Computed values

Task: estimate the r2SCAN+rVV10 shifted to the HSE06 gap result for C16H28Cl2N4NiO8 in P-1.
Answer: direct absorption edge (α = 1 μm⁻¹) 5.30 eV, calculated energy difference ΔE (absorption onset minus band gap) 0.45 eV, direct absorption edge (α = 10 μm⁻¹) 5.66 eV, absorption coefficient at 589 nm from direct transitions 0.00 per μm and η_max of an ideal 0.5 μm thick solar cell (direct transitions only) 0.0 %